Rh(Me-amd) adsorbed on Si-terminated MnP-type RhSi(011) (axes b < a < c) precovered with 15.2 Si per nm², 1.58 nm² cell, Me-amd: N,N'-dimethylacetamidinate
functional: rev-vdW-DF2
shortest interfacial Rh–Si bond, adsorbate Rh to surface Si: 2.32 Å
shortest interfacial N–Si bond, adsorbate N to surface Si: 1.80 Å
d_max(C-N) within the adsorbate: 1.46 Å
C–C bond length in the adsorbate: 1.50 Å
Rh–N bond length in the adsorbate: 2.17 Å